Simulation summary

bilayer with BiOCl on top of SnSe2 | r²SCAN+rVV10 with HSE06 band edges (remark: this method failed a lab check: barrier for holes) | valence-band offset (SnSe2 minus BiOCl): 1.68 eV
hexagonal Hf(10-11)/orthorhombic perovskite BaTiO3(010) | r²SCAN+rVV10 (remark: this method failed a lab check: work of separation) | W_sep: 2.68 J m⁻²
(0001) TbAl2Ge2 surface in P-3m1 | r2SCAN | WF: 4.14 eV
tetragonal InGaSb2(100) [zincblende (110)]/hexagonal BaAgSb(10-10) | r²SCAN+rVV10 | W_sep: 0.546 J m⁻² | minimum distance across the interface d_min: 2.61 angstrom | interface dipole potential: 0.658 eV
bct In(101)/tetragonal TlInTe2(110) | r²SCAN+rVV10 (remark: this method failed a lab check: work of separation) | W_sep: 0.368 J m⁻²
Im-3m Ta(100) on Fm-3m LaMg3(100) | r²SCAN+rVV10 | W_sep: 2.70 J m⁻² | minimum distance across the interface d_min: 2.93 angstrom | contact potential across the interface: 0.466 eV
amorphous Si0.6Ga0.4O1.8 on GaN | r²SCAN with hybrid band edges (remark: a learned potential made the glass; this method failed a lab check: barrier for electrons) | conduction-band offset (Si0.6Ga0.4O1.8 minus GaN): 2.26 eV
CaZr2Ir2 in I4/mmm | r2SCAN | incompressibility: 125 GPa